Computed values

Compound; Space group; Theory; Incompressibility [GPa]
PtAuAgZn; P4mm; DFT (PBEsol); 165
Hf2Nb2CN2; Imm2; hybrid DFT (HSE06); 256
Ag2CuPS4; I-4; PET-OMAD-S (machine-learned potential); 73
AcInS2; P21/m; DFT (PBEsol); 61
Ni2PdGe; P4/mmm; MACE-MPA-0 (machine-learned potential); 183
ordered Cd0.25Zn0.75O; R3m; Hartree-Fock; 134
SrPb2Te3; P-3m1; rev-vdW-DF2; 39
Tl2SnSTe2; P3m1; PET-OMAD-S (machine-learned potential); 43
Tl2At3; I41/amd; PET-MAD-S 1.6 (machine-learned potential); 21
YNiZnSi2; I-4m2; hybrid DFT (HSE06); 123
Ba2CaPbS4; P2/m; PET-OMat-S (machine-learned potential); 46
RuCoNi2Si8; P4/mmm; PET-OMat-S (machine-learned potential); 159
LiTaIrIn; F-43m; DFT (PBEsol); 179
Ba5AsP7; Cm; DFT (PBEsol); 40
Ti3Mo2Zn; Cmmm; MACE-MPA-0 (machine-learned potential); 128
ZrCrN; P4/nmm; DFT (PBEsol); 258
BaIrAsO6; P312; DFT-LDA; 116
CuAg2O; C2/m; MACE-MPA-0 (machine-learned potential); 94
Ni2InSn; P63/mmc; PET-OMat-S (machine-learned potential); 109
WTiSiGe3; Cm; DFT (PBEsol); 159
HfScZn2; Fm-3m; hybrid DFT (HSE06); 97
MgV3N; Pm-3m; SevenNet-0 (machine-learned potential); 241
MgNb2Ni3; P4/mmm; PET-OMat-S (machine-learned potential); 138
Ba2AuCuP2; P-6m2; hybrid DFT (HSE06); 62
HfZrAg; P4/nmm; MACE-MPA-0 (machine-learned potential); 102
Y3CuAl5; P-62m; DFT (PBEsol); 84
AlMo4; I4/m; PET-MAD-S 1.6 (machine-learned potential); 191
AgZn2AlO4; I-42m; DFT (PBEsol); 138
ordered In0.6Al0.4P0.4As0.6; Imm2; MACE-MPA-0 (machine-learned potential); 67
RhIn2; I4/mcm; HSE03; 37
ordered InI0.5Br0.5; C2/m; DFT (PBEsol); 16
KInRuH6; P312; DFT (r2SCAN); 42